Simulation summary

r²SCAN + transition-state theory with a kT/h prefactor predicts that an O vacancy near the interface of amorphous HfO2 on amorphous InGaZn4O7 (0.8 Å into the amorphous HfO2 from interface 2, total charge 0, reaction: the O vacancy + H2 → 2 H on its cations) (remark: one path at one site in one model; not checked against measurements) has a decadic logarithm of the ZPVE-corrected rate constant of the reverse reaction in s⁻¹ at 125 °C of 2.1 and a decadic logarithm of the ZPVE-corrected rate constant of the reverse reaction in s⁻¹ at 400 °C of 6.8. r²SCAN+rVV10 + transition-state theory with a kT/h prefactor gives a Si dangling bond back-bonded to three C atoms near the interface of SiO2 on the polar (0001) and (000-1) faces of 4H-SiC (0.8 Å into the 4H-SiC from interface 1, the Si face, (0001), of 4H-SiC against SiO2, total charge 0, reaction: Si• + HCl → Si-Cl + H) (remark: one path at one site in one model; the released atom ends up bonded, not free; not checked against measurements) a decadic logarithm of the ZPVE-corrected rate constant of the reverse reaction in s⁻¹ at 125 °C of -15.4 and a decadic logarithm of the ZPVE-corrected rate constant of the reverse reaction in s⁻¹ at 400 °C of -3.6. r²SCAN + transition-state theory with a kT/h prefactor gives a-Al2O3/a-In3GaZn2O8 interface with a nearby oxygen vacancy (1.4 Å into the amorphous Al2O3 from interface 2, total charge +1, reaction: H in the O vacancy → the vacancy + H on a nearby anion) (remark: one path at one site in one model; the products have a lower arrangement; not checked against measurements) a decadic logarithm of the ZPVE-corrected rate constant of the reverse reaction in s⁻¹ at 125 °C of 7.2 and a decadic logarithm of the ZPVE-corrected rate constant of the reverse reaction in s⁻¹ at 400 °C of 9.7. HSE06 + transition-state theory with a kT/h prefactor predicts that a Si dangling bond (back-bonded to two Ge and one O) near the HfO2/SiO2/Si0.75Ge0.25(001) interface with Si0.75Ge0.25 strained to Si (0.4 Å into the Si0.75Ge0.25 from interface 4, the lower (001) face of Si0.75Ge0.25 against SiO2, total charge 0, reaction: Si-F + H2O → Si-OH + HF) (remark: one path at one site in one model; not checked against measurements) has a decadic logarithm of the ZPVE-corrected rate constant of the reverse reaction in s⁻¹ at 125 °C of 8.8 and a decadic logarithm of the ZPVE-corrected rate constant of the reverse reaction in s⁻¹ at 400 °C of 10.7.